First-principles data

Compound & Functional & Remark & Migration energy of the substitutional titanium–copper vacancy complex along [11̄0] [eV] & Migration energy of the substitutional titanium–copper vacancy complex along [112̄] [eV] \\
\hline
Ti diffusion along the fcc Cu Σ3[11̄0](111) STGB & DFT (PBEsol) & the same calculation in r2SCAN missed its lab check & 0.75 & 0.75 \\